Computed values

PBEsol ΔSCF on r²SCAN+rVV10 geometries predicts that a surface Al atom (bonded to 3 O, and to N of the adsorbate; 0.2 Å above the adsorbate-free surface's top heavy atom) beside intact adsorbed N2 on bare α-Al2O3(0001) (coverage 0.73 per nm²) has a ΔBE(Al 2p3/2) vs. the substrate peak of 0.39 eV.